At the rVV10 level, elemental fluorine in #14 (remark: without LO-TO splitting) shows a highest optical phonon frequency at Γ of 902 1/cm.